First-principles data

Formula, Case, Method, d(H–As) for the bond to the surface before the kick [angstrom], Atoms-in-molecules (AIM) charge on the kicked H before the impulse [e], Average QTAIM charge of the As atoms directly bonded to it before the impulse [e]
"GaAs(100)-(2×2), ending in As dimers with one H each", "recoil ejection of H from the surface, kick along the outward normal to the H atom, which has 1 H-As bond to the surface and is outermost, 1.28 nm² cell at 0 K", r²SCAN, 1.51, -0.20, -0.09